DFT results

DFT-r2SCAN gives MoEu2Ba3O9 in C2/m a mean Bader basin volume (Ba) of 24.1 Å³, a mean Bader basin volume (Eu) of 14.5 Å³, a mean Bader basin volume (Mo) of 8.4 Å³ and a mean Bader basin volume (O) of 14.5 Å³.

DFT-r2SCAN gives ZrMgO3 in Pnma a mean Bader basin volume (Mg) of 5.2 Å³, a mean Bader basin volume (Zr) of 9.9 Å³ and a mean Bader basin volume (O) of 14.1 Å³.

DFT-r2SCAN gives FeAgZn2 in R-3m a mean Bader basin volume (Fe) of 13.3 Å³, a mean Bader basin volume (Ag) of 16.6 Å³ and a mean Bader basin volume (Zn) of 13.7 Å³.

DFT-r2SCAN gives RbSi2O5H in Pna21 a mean Bader basin volume (Rb) of 27.3 Å³, a mean Bader basin volume (H) of 1.2 Å³, a mean Bader basin volume (Si) of 2.8 Å³ and a mean Bader basin volume (O) of 18.5 Å³.

DFT-r2SCAN predicts that WKO2F3 in Imma has a mean Bader basin volume (K) of 22.2 Å³, a mean Bader basin volume (W) of 9.2 Å³, a mean Bader basin volume (O) of 18.2 Å³ and a mean Bader basin volume (F) of 15.2 Å³.

DFT-r2SCAN gives Pt2Mg2Sc in Pmmn a mean Bader basin volume (Sc) of 11.1 Å³, a mean Bader basin volume (Mg) of 6.7 Å³ and a mean Bader basin volume (Pt) of 35.8 Å³.

DFT-r2SCAN predicts that Pt3NbMg2 in P4/mmm has a mean Bader basin volume (Mg) of 5.1 Å³, a mean Bader basin volume (Nb) of 13.1 Å³ and a mean Bader basin volume (Pt) of 23.6 Å³.

DFT-r2SCAN predicts that K2MgZn3F12 in R-3m has a mean Bader basin volume (K) of 23.2 Å³, a mean Bader basin volume (Mg) of 4.4 Å³, a mean Bader basin volume (Zn) of 7.5 Å³ and a mean Bader basin volume (F) of 15.2 Å³.

DFT-r2SCAN predicts that NiLaP in I41md has a mean Bader basin volume (La) of 20.7 Å³, a mean Bader basin volume (Ni) of 15.4 Å³ and a mean Bader basin volume (P) of 21.2 Å³.

DFT-r2SCAN predicts that In3Hf2 in P4/m has a mean Bader basin volume (Hf) of 18.4 Å³ and a mean Bader basin volume (In) of 23.8 Å³.

r2SCAN+rVV10 predicts that Cs3HF2 in P-3m1 has a mean Bader basin volume (Cs) of 37.3 Å³, a mean Bader basin volume (H) of 18.7 Å³ and a mean Bader basin volume (F) of 17.7 Å³.

DFT-r2SCAN gives KNa2P3O6N3H3·2H2O in P-1 a mean Bader basin volume (K) of 20.8 Å³, a mean Bader basin volume (Na) of 8.3 Å³, a mean Bader basin volume (P) of 3.2 Å³, a mean Bader basin volume (O) of 17.9 Å³, a mean Bader basin volume (N) of 15.6 Å³ and a mean Bader basin volume (H) of 2.2 Å³.

DFT-r2SCAN gives Cu2Ni7Ca3 in R-3m a mean Bader basin volume (Ca) of 12.4 Å³, a mean Bader basin volume (Ni) of 15.4 Å³ and a mean Bader basin volume (Cu) of 13.7 Å³.

DFT-r2SCAN predicts that ordered Ga0.5Al0.5P in R3m has a mean Bader basin volume (Ga) of 14.8 Å³, a mean Bader basin volume (Al) of 6.3 Å³ and a mean Bader basin volume (P) of 30.3 Å³.

DFT-r2SCAN gives AgS2 in P2/c a mean Bader basin volume (Ag) of 19.1 Å³ and a mean Bader basin volume (S) of 21.9 Å³.

DFT-r2SCAN gives AlGe in Cm a mean Bader basin volume (Al) of 9.4 Å³ and a mean Bader basin volume (Ge) of 32.2 Å³.